crystal	space group	method	formation energy from the elements [eV atom⁻¹]
VFe4Sn	F-43m, cubic	DFT (r2SCAN)	0.01